DFT results

compound, system, functional, remark, result
"H-covered Ru(0001) (θ = 1 ML, fcc sites)", "C atom (in a molecule with no bond to the surface; bonded to 2 C and S) of intact adsorbed PhSH, adsorbed at an areal density of 0.99/nm²", r2SCAN on r2SCAN+rVV10 geometries, -, Bader charge on C in the ground state -0.26 e
monoclinic HfO2(-111) hydroxylated to 2.3 bridged and 2.3 terminal OH groups/nm², "C atom (in C10H24N3W; bonded to 3 H and C; 2.3 Å above the adsorbate-free surface's top heavy atom; one of 3 alike) of the adsorbed product of the step O-H* + W(NtBu)2(NMe2)2 → O-W(NtBu)2(NMe2)* + HNMe2, adsorbed at an areal density of 0.76/nm²", r2SCAN on r2SCAN+rVV10 geometries, the product may have lower forms, "Bader charge on C in the ground state 0.05 e; final-state partial charge on C from Bader analysis, including the charge of the core hole -1.11 e; Bader electrons gained by the adsorbate upon core-hole creation (overestimates the charge transfer) 0.15; initial-state C 1s CLS range over like atoms (max − min) 0.10 eV"
4H-SiC, "hydrogen–aluminum complex (H_{i}–Al_{Si}), 4H polytype, charge 0, on the Si site with 4 C at 1.88 to 1.89 Å, atom: C with 1 H at 1.10 Å and 3 Si at 1.88 to 1.89 Å, 1.1 Å from the defect", r2SCAN meta-GGA, -, ground-state Bader charge of C -2.03 e; Bader charge difference Δq of C (defective minus pristine crystal) 0.70 e
amorphous Al2O3 with 7.2 OH groups/nm², "C atom (bonded to 2 H, C and P) of intact adsorbed BuPO3H2, adsorbed at an areal density of 0.45/nm²", r2SCAN on r2SCAN+rVV10 geometries, "one small patch, and a learned potential made the glass; the surface is metastable, as it has a lower form", "Bader charge on C in the ground state -0.63 e; final-state partial charge on C from Bader analysis, including the charge of the core hole -1.37 e; Bader electrons gained by the adsorbate upon core-hole creation (overestimates the charge transfer) 0.10"